| Compound | Symmetry | Theory | Result |
|---|---|---|---|
| ZrAuHg4 | P6/mmm | r²SCAN | heat of formation 0.00 eV atom⁻¹ |
| TaTiSi | I4/mmm | HISS | bulk modulus K 199 GPa |